Task: estimate the r2SCAN result for Sn$_5$S$_4$Se (Immm, no. 71) (remark: doubtful: it includes the strain energy of another functional's geometry).
Answer: formation energy per atom -0.4 eV/atom

Q: What does PBE+D3(BJ) give for AlIn$_5$N$_4$P$_2$ (Cm, no. 8) (remark: doubtful: it includes the strain energy of another functional's geometry)?
A: The formation energy per atom is -0.1 eV/atom.

Q: What does revPBE give for In$_2$GeSiO$_7$ (C2/m, no. 12) (ordered C2/m structure with 100% unlike-atom pairs)?
A: The formation energy per atom is -1.8 eV/atom.

Task: estimate the PBE+U result for Cr$_3$As$_2$O$_8$ (P2$_1$/c, no. 14).
Answer: formation energy per atom -1.9 eV/atom

Task: estimate the PBEsol result for rhombohedral scandium ruthenium aluminum oxide (ScRuAl2O6) (No. 146).
Answer: formation energy per atom -2.6 eV/atom

Q: What does LDA give for AlIn2GaO6 (R3)?
A: The formation energy per atom is -2.3 eV/atom.

Q: What does PBEsol give for ZnYLiP$_2$ (Pmmm, no. 47)?
A: The formation energy per atom is -0.8 eV/atom.

Q: What does PBEsol give for Mo$_2$W$_3$HfN$_6$ (P$\bar{3}$m1, no. 164)?
A: The formation energy per atom is -0.7 eV/atom.

Task: estimate the PET-OMat-S (machine-learned potential) result for In3GaN4 (P-43m).
Answer: formation energy per atom -0.1 eV/atom

Task: estimate the WC result for Mo$_2$NaO$_4$ (I4$_1$/amd, no. 141) (remark: doubtful: it includes the strain energy of another functional's geometry).
Answer: formation energy per atom -1.7 eV/atom

Q: What does PET-OMat-S (machine-learned potential) give for Pb$_2$Si$_2$Se$_3$Te$_3$ (Cm, no. 8) (remark: doubtful: it includes the strain energy of another functional's geometry)?
A: The formation energy per atom is -0.2 eV/atom.

Task: estimate the revTPSS result for AlCrC (R$\bar{3}$m, no. 166) (remark: doubtful: it includes the strain energy of another functional's geometry).
Answer: formation energy per atom 0.5 eV/atom

Q: What does rev-vdW-DF2 give for Ga4Se3S (P3m1)?
A: The formation energy per atom is -0.6 eV/atom.

Q: What does PBE+rVV10L give for tetragonal hafnium niobium oxide (HfNbO4) (No. 115)?
A: The formation energy per atom is -2.9 eV/atom.

Task: estimate the LDA result for Mg$_3$CdO$_4$ (P$\bar{4}$m2, no. 115) (remark: doubtful: it includes the strain energy of another functional's geometry).
Answer: formation energy per atom -2.5 eV/atom

Task: estimate the PBEsol result for Nb$_2$TaCN$_2$ (P$\bar{6}$m2, no. 187).
Answer: formation energy per atom -1.0 eV/atom

Task: estimate the PBE+D3(BJ) result for CuMg$_4$O$_5$ (I4/m, no. 87) (remark: doubtful: it includes the strain energy of another functional's geometry).
Answer: formation energy per atom -2.4 eV/atom

Task: estimate the MACE-MPA-0 (machine-learned potential) result for Zn$_2$SnSe$_3$ (Immm, no. 71).
Answer: formation energy per atom -0.4 eV/atom

Q: What does PBE+D3 give for PbLa2Cu2O6 (I4/mmm)?
A: The formation energy per atom is -2.0 eV/atom.

Q: What does PBE give for ZnNi2O4 (Fd-3m) (spins ferromagnetic)?
A: The formation energy per atom is -1.0 eV/atom.

Q: What does LDA give for Ni$_2$Ge (P6$_3$/mmc, no. 194) (remark: doubtful: it includes the strain energy of another functional's geometry)?
A: The formation energy per atom is -0.3 eV/atom.
When Ni2Ge (Pnma) is measured, the formation enthalpy is -26.3 kcal/mol (298 K).

Task: estimate the PBE result for Mn5Ga3Al2 (C2/m) (spins ferromagnetic).
Answer: formation energy per atom -0.2 eV/atom

Q: What does PBEsol give for Ga$_3$ScO$_6$ (Cm, no. 8)?
A: The formation energy per atom is -2.4 eV/atom.

Q: What does rSCAN give for monoclinic ordered InGa0.5Al0.5Se3 (Cm) (remark: doubtful: it includes the strain energy of another functional's geometry)?
A: The formation energy per atom is -0.7 eV/atom.